Calculated properties

TMS-functionalized α-cristobalite SiO₂(101) with 2.4 O-TMS and 2.4 OH per nm², C atom (in CO2; bonded to 2 O, and to C of the surface) of reacted CO2 (turned into C2H3O2 (with CH3 from the slab, on Si)), coverage 0.61 × 10¹⁴ cm⁻²
functional: r2SCAN ΔSCF on r2SCAN+rVV10 geometries
remark: its lab check passed, but had no case like this; one of several forms of this termination; other products may be lower; less sure, as electrons probably drifted into a level that the hole pulls down
core-level C 1s binding energy (from the vacuum level of the adsorbate-free surface, calibrated to one measured line): 294.10 eV

the Σ51 (551)[1-10] symmetric tilt grain boundary in bcc W
functional: PBEsol + Landauer transport
remark: the same calculation in r2SCAN missed its lab check
specific resistance: 1.09 fΩ m²
mean electron reflection probability: 49.2 %
Landauer conductance per area: 0.4532 ×10¹⁵ S/m²

Ir on Pt's site in free-standing monolayer 1T-PtS2
functional: dielectric-dependent range-separated hybrid r2SCAN
most stable charge with Fermi level in mid gap: -1 e
highest stable charge: 1 e
lowest stable charge: -1 e

gaseous P2, name: diphosphorus
functional: CCSD(T)//ωB97X-D3(BJ)
vertical ionization energy: 10.68 eV

a-HfO₂ with a surface OH coverage of 6.7 per nm², reaction O-H* + HfI4 → O-HfI3* + HI at a full inhibitor layer of ethanol (bound by EtOH + OH* → C2H5O* + H2O; 5.9 per nm²), 1.19 nm² supercell, gas pressure 10 Pa
functional: transition-state theory on ωB97M-V//r2SCAN+rVV10
remark: not checked against measurements; a lower path may exist; an unconfirmed saddle; one patch of a glass that a learned potential made; with estimated vibrations
log10 of the rate constant of the reaction from the adsorbed state in s⁻¹ (250 °C): 9.4

Si in Fd-3m, slip by 1/6[11-2] on (111), in the glide set, with 10×10²⁰ free electrons per cm³
functional: LDA on r2SCAN geometries
remark: not checked against measurements
unstable stacking fault energy (relaxed only along the normal): 1808 mJ/m²
fault energy after the whole slip (relaxed only along the normal): 48.4 mJ/m²

Ru atom inserted into amorphous Al₂SiO₅, q = +2, E_F = E_g/2 above the VBM, average of the lowest-energy sites of all cells
functional: r2SCAN+rVV10 on r2SCAN geometries
remark: not checked against measurements; a learned potential made the glass
solution energy (against bulk Ru): 4.18 eV
solution energy (against a free Ru atom): -2.49 eV

cubic CdAu₃ in Pm3̄m
functional: RPBE
remark: not checked against measurements
product ρλ of resistivity and mean free path (constant mean free path): 9.09 ×10⁻¹⁶ Ω m²